Computed values

DFT-r2SCAN predicts that tetragonal Ba2TiRuO6 (space group P4/mmm, No. 123) has a N(E) within ~0.4 eV of EF of 0.163 states/eV per atom, a spin polarization near the Fermi level of -58.60 % and a maximum spin magnetic moment on a single atom of 1.120 μ_B. PW91 gives Cu_i^0 in trigonal MoSi3C4 (space group P3m1, No. 156) (32 atoms/cell) (remark: doubtful: the average over energy may be far from the value at the Fermi level itself, and can even change the other way) a N(E) within ~0.4 eV of EF of 0.345 states/eV per atom. DFT-PBEsol predicts that hexagonal W2AlN (space group P63/mmc, No. 194) has a N(E) within ~0.4 eV of EF of 0.553 states/eV per atom. DFT-PBEsol predicts that triclinic ordered Mo0.5W0.5IrO4 (space group P-1, No. 2) has a N(E) within ~0.4 eV of EF of 0.417 states/eV per atom, a spin polarization near the Fermi level of 21.94 % and an energy relative to the composition-weighted average of WIrO4 and MoIrO4 in their P21/c forms of -8.260 meV atom⁻¹. DFT (LDA) gives Li_Ga in tetragonal AuGaAl (space group I-4m2, No. 119) ((001)-oriented, in-plane biaxial strain of +4.5%, 1 of 8 sites doped) a N(E) within ~0.4 eV of EF of 0.330 states/eV per atom. DFT-r2SCAN gives tetragonal Ta2NbWCo12 (space group I4/mmm, No. 139) a N(E) within ~0.4 eV of EF of 0.787 states/eV per atom. PBE+rVV10L predicts that V_Mo^0 (site 1 of 2) in hexagonal molybdenum mononitride (space group P63/mmc, No. 194) (32 atoms/cell) has a N(E) within ~0.4 eV of EF of 0.376 states/eV per atom. DFT-PBEsol gives C_O in eta-Zr4Pd2O (site fraction 1/4) a N(E) within ~0.4 eV of EF of 0.923 states/eV per atom. r²SCAN+rVV10 predicts that Ta2Mo2S7Te (space group Cm) (remark: doubtful) has a N(E) within ~0.4 eV of EF of 0.401 states/eV per atom. DFT (LDA) gives cubic cadmium(II) oxide (space group Fm-3m, No. 225) a N(E) within ~0.4 eV of EF of 0.287 states/eV per atom, a polycrystalline shear modulus in the Voigt-Reuss-Hill approximation of 59.23 GPa, an E_VRH of 158.7 GPa, an elastic stiffness constant C11 of 260.5 GPa, an elastic stiffness constant C12 of 117.8 GPa and an elastic stiffness constant C44 of 52.30 GPa. DFT (LDA) gives Fe_Ni in tetragonal TiNiCu (space group I4mm, No. 107) (site fraction 1/9) a N(E) within ~0.4 eV of EF of 0.534 states/eV per atom. DFT-PBE gives Se_i^0 in tetragonal Cu2OSe (space group P-4m2, No. 115) (32 atoms/cell) a N(E) within ~0.4 eV of EF of 0.434 states/eV per atom. PBE+D3(BJ) gives monoclinic TiSnSSe3 (space group Pm, No. 6) a N(E) within ~0.4 eV of EF of 0.305 states/eV per atom. DFT-PBE gives Na2Al2SiGe (space group P4mm) a N(E) within ~0.4 eV of EF of 0.160 states/eV per atom. DFT-PBE predicts that Hf_Na in monoclinic BaNaP6 (space group Cm, No. 8) (site fraction 1/4) has a N(E) within ~0.4 eV of EF of 0.170 states/eV per atom. DFT (LDA) gives V_Sn^0 (next to 2 Ge and 2 Sn) in monoclinic Sn3Ge8C (space group Pm, No. 6) (24 atoms/cell) a N(E) within ~0.4 eV of EF of 0.256 states/eV per atom. DFT-PBEsol predicts that V_Ir^0 in tetragonal IrRhAl2 (space group P4/mmm, No. 123) (32 atoms/cell) has a N(E) within ~0.4 eV of EF of 0.250 states/eV per atom. BLYP predicts that tetragonal ZrV2 (space group I41/amd, No. 141) (with -1.2% equibiaxial strain applied parallel to (001)) has a N(E) within ~0.4 eV of EF of 1.677 states/eV per atom. DFT-r2SCAN predicts that Ba2NaOsO6 (space group Fm-3m) (remark: doubtful) has a N(E) within ~0.4 eV of EF of 0.336 states/eV per atom, a spin polarization near the Fermi level of 81.90 % and a maximum spin magnetic moment on a single atom of 0.450 μ_B. DFT-PBEsol gives tetragonal ZrTa4C5 (space group I4/m, No. 87) a N(E) within ~0.4 eV of EF of 0.298 states/eV per atom. DFT-PBEsol gives a neutral B interstitial in Rh5PtB6 (space group R32) (24-atom cell) a N(E) within ~0.4 eV of EF of 0.295 states/eV per atom. DFT-PBEsol predicts that Nb_Ti in orthorhombic LaTiSi2 (space group Pmc21, No. 26) (25% Nb doping) has a N(E) within ~0.4 eV of EF of 0.697 states/eV per atom. DFT-PBEsol gives O_N in tetragonal CaGaN (space group P4/nmm, No. 129) (site fraction 1/8) (remark: doubtful: the k-mesh, or the interpolation on it, may be too coarse) a N(E) within ~0.4 eV of EF of 0.132 states/eV per atom. DFT-r2SCAN gives B_C (site 2 of 2) in trigonal Si2CGe (space group P3m1, No. 156) (25% B doping) a N(E) within ~0.4 eV of EF of 0.131 states/eV per atom. DFT-PBE predicts that V_Zn^0 in orthorhombic Pt2AgZn (space group Pmmm, No. 47) (biaxially strained by +1% in the (100) plane (tetragonal {100}), cell of 32 atoms) has a N(E) within ~0.4 eV of EF of 0.447 states/eV per atom. vdW-DF2 gives V_Sr^0 in tetragonal ordered Ba0.5Sr0.5Si2 (space group I-4m2, No. 119) (30 atoms/cell) a N(E) within ~0.4 eV of EF of 0.373 states/eV per atom. DFT-PBEsol predicts that O substituting for N (site 1 of 2) in Hf5CN4 (space group R-3m) (8.33% O) has a N(E) within ~0.4 eV of EF of 0.273 states/eV per atom. optB88-vdW predicts that Hf_W in orthorhombic ordered W0.5Mo0.5GeSi (space group Amm2, No. 38) (16.7% Hf doping) has a N(E) within ~0.4 eV of EF of 0.263 states/eV per atom. DFT-PBE predicts that rhombohedral BaHfSbBi (space group R3m, No. 160) has a N(E) within ~0.4 eV of EF of 0.298 states/eV per atom. DFT-PBE gives Y_Al^0 in orthorhombic YAlSi (space group Cmcm, No. 63) (36 atoms/cell) a N(E) within ~0.4 eV of EF of 0.368 states/eV per atom. WC gives trigonal ZrTa2Si9C12 (space group P31m, No. 157) a N(E) within ~0.4 eV of EF of 0.233 states/eV per atom. DFT-r2SCAN gives V_Cl^0 (site 1 of 2) in orthorhombic ordered RuCl1.5Br1.5 (space group Amm2, No. 38) (32 atoms/cell) (remark: doubtful) a N(E) within ~0.4 eV of EF of 0.549 states/eV per atom.